DFT results

r²SCAN run on Ba2SrC6F5 (P63/mmc) finished: width of the transparency window above the lowest plasmon = 1.50 eV, hyperbolic bandwidth = 1.86 eV, chroma C* = 74, CIE L* = 58, redness (a*) = 37, CIELAB b* = 64
r²SCAN run on LuCa₂S₃ (No. 164) finished: width of the transparency window above the lowest plasmon = 1.93 eV, hyperbolic bandwidth = 0.45 eV, chroma C* = 38, CIE L* = 31, redness (a*) = 38, CIELAB b* = -6
r²SCAN run on CaHfZrN3 (P3m1) finished: width of the transparency window above the lowest plasmon = 0.00 eV, hyperbolic bandwidth = 0.27 eV, chroma C* = 26, CIE L* = 43, redness (a*) = 23, CIELAB b* = -10
r²SCAN run on MgZr3CN3 (Pm-3m) finished: width of the transparency window above the lowest plasmon = 0.00 eV, hyperbolic bandwidth = 0.00 eV, chroma C* = 11, CIE L* = 50, redness (a*) = 1, CIELAB b* = -11
r²SCAN run on Sc₃NaO₃N (No. 221) finished: width of the transparency window above the lowest plasmon = 1.88 eV, hyperbolic bandwidth = 0.00 eV, chroma C* = 66, CIE L* = 50, redness (a*) = 46, CIELAB b* = 48
r²SCAN run on BiSr₂BaF₄ (No. 123) finished: width of the transparency window above the lowest plasmon = 1.53 eV, hyperbolic bandwidth = 1.90 eV, chroma C* = 66, CIE L* = 62, redness (a*) = 33, CIELAB b* = 57
r²SCAN run on Ti₂O₂N (No. 12) finished: width of the transparency window above the lowest plasmon = 0.00 eV, hyperbolic bandwidth = 0.16 eV, chroma C* = 11, CIE L* = 52, redness (a*) = 1, CIELAB b* = 11
r²SCAN run on InZn₃Ge₄O₁₂ (No. 146) finished: width of the transparency window above the lowest plasmon = 0.00 eV, hyperbolic bandwidth = 0.25 eV, chroma C* = 12, CIE L* = 24, redness (a*) = -1, CIELAB b* = -12
r²SCAN run on TaMgN₂ (No. 166) finished: width of the transparency window above the lowest plasmon = 0.45 eV, hyperbolic bandwidth = 1.03 eV, chroma C* = 46, CIE L* = 58, redness (a*) = 45, CIELAB b* = 11
r²SCAN run on Nd₂SrB₁₅H₂ (No. 139) finished: width of the transparency window above the lowest plasmon = 0.00 eV, hyperbolic bandwidth = 0.00 eV, chroma C* = 18, CIE L* = 44, redness (a*) = -2, CIELAB b* = -18
r²SCAN run on PtAu2Al6 (P-3m1) finished: width of the transparency window above the lowest plasmon = 0.00 eV, hyperbolic bandwidth = 0.00 eV, chroma C* = 60, CIE L* = 87, redness (a*) = -1, CIELAB b* = 60
r²SCAN run on Sc₃Lu₂O₇ (No. 12) finished: width of the transparency window above the lowest plasmon = 3.73 eV, hyperbolic bandwidth = 0.73 eV, chroma C* = 17, CIE L* = 37, redness (a*) = 15, CIELAB b* = 8
r²SCAN run on Pr₃SrTe₄ (No. 221) finished: width of the transparency window above the lowest plasmon = 0.00 eV, hyperbolic bandwidth = 0.00 eV, chroma C* = 31, CIE L* = 34, redness (a*) = 19, CIELAB b* = -24
r²SCAN run on half-Heusler SnAuMg finished: width of the transparency window above the lowest plasmon = 0.00 eV, hyperbolic bandwidth = 0.00 eV, chroma C* = 42, CIE L* = 59, redness (a*) = 39, CIELAB b* = -14
r²SCAN run on La₂Ba₃Te₁₀ (No. 139) finished: width of the transparency window above the lowest plasmon = 0.00 eV, hyperbolic bandwidth = 1.21 eV, chroma C* = 32, CIE L* = 65, redness (a*) = 28, CIELAB b* = 14